At the PBEsol on HSE06 geometries level, S on C's site next to Ti on Si's site in 4H-SiC [P63mc] (4H polytype, charge +1, spin 1/2, on the quasi-cubic site of C and the quasi-cubic site of Si, about Cs symmetry, nucleus: Si with 4 C at 1.83 to 1.91 Å, 3.23 Å from the atom with the most spin, mean of 2 alike) (remark: not fully relaxed; the isotropic part lacks core polarization) shows a ²⁹Si isotropic hf coupling (A$_{xx}$ + A$_{yy}$ + A$_{zz}$)/3 of -14.2 MHz and an axial spin-dipolar term b of the ²⁹Si A-tensor (A∥ = a$_{iso}$ + 2b) of -0.85 MHz. At the HSE06 level, an Ag substitutional ($\mathrm{Ag_{Si}}$) in diamond cubic silicon [Fd-3m] (charge +1, spin 1, about Cs symmetry, nucleus: Si with 4 Si at 2.35 to 2.36 Å, 6.79 Å from the atom with the most spin, mean of 5 alike) (remark: the ground state is unsure; the isotropic part lacks core polarization) shows a ²⁹Si isotropic hf coupling (A$_{xx}$ + A$_{yy}$ + A$_{zz}$)/3 of -8.46 MHz and an axial spin-dipolar term b of the ²⁹Si A-tensor (A∥ = a$_{iso}$ + 2b) of -2.26 MHz.